Simulation summary

monoclinic hafnia (P2_1/c, no. 14), H–N defect pair (H_i–N_i), charge -1, spin 1/2, about C1 symmetry, nucleus: Hf with 7 O at 2.05 to 2.36 Å and 1 N at 2.32 Å, 2.32 Å from the atom with the most spin by DD-PBE0 on HSE06 geometries (remark: this charge is never the stable one) → spin density integrated over the atom's Voronoi cell 0.029 electrons
beta-Si3N4 (P63/m), interstitial N, charge -2, spin 1/2, about C1 symmetry, nucleus: Si with 5 N at 1.77 to 1.86 Å, 1.79 Å from the atom with the most spin by HSE06 (remark: this charge is never the stable one) → spin density integrated over the atom's Voronoi cell -0.003 electrons, site-projected net spin of s character (PAW sphere) -0.005 electrons, N_p↑ − N_p↓ in the atom's PAW sphere -0.002 electrons, atomic d spin population ρ_d (PAW sphere) 0.008 electrons